DFT results

Compound	Space group	System	Functional	Specific surface energy [J m-2]
Co3Ge4	C2/m	(10-1) surface	DFT (r2SCAN)	1.43